Computed values

Al3Cu2Ag (P2/m, No. 10) by DFT (PBEsol) => calculated Eg 0.0 eV